When the etch step (*O)3Si(CH3) + H2O(g) → (*O)2Si(CH3)(OH) + *OH (H2O breaking the Si-O back bond) on α-cristobalite SiO$_{2}$(101) slab terminated by 4.9 single Si–OH groups per nm² of surface (1.63 nm² cell) is calculated with rev-vdW-DF2//r2SCAN+rVV10 (remark: r2SCAN+rVV10 missed its lab check on barriers), the activation barrier (from the adsorbed state) is 1.89 eV, the transition-state energy (relative to the separated reactants) is 1.33 eV and the reverse barrier is 1.38 eV. We ran RPBE//r2SCAN+rVV10 on the reaction Al* + 3 F* + 3 C2H6(g) → Al vacancy + Al(C2H5)3(g) + 3 HF(g) at a top Al atom (originally bonded to 5 F) on amorphous AlF3 (1.39 nm² cell) (remark: r2SCAN+rVV10 missed its lab check on which materials etch; one site of one small amorphous model) and found that its overall reaction energy per atom removed is 8.42 eV.